| Compound | Symmetry | System | Theory | Result |
|---|---|---|---|---|
| cubic Ti₂C | - | (111) slab, outermost layer half a plane of C, subsurface 4 Ti | DFT (r2SCAN) | work function Φ 4.76 eV |
| Bi2Ru2O7 | Fd-3m | (110) surface, ending in BiRuO3 over 2 O and, on the other side, ending in 2 O over BiRu | DFT (r2SCAN) | avg. surface energy γs 0.97 J/m^2; average isotropic surface stress (positive = tensile) -0.2 N/m |